[DFT-HSE06] α-quartz silica, C–P complex (C_O–P_Si), charge 0, spin 1/2, about C1 symmetry, nucleus: O with 2 Si at 1.61 to 1.63 Å, 2.81 Å from the atom with the most spin: Np↑ − Np↓ in the atom's PAW sphere = 0.019 electrons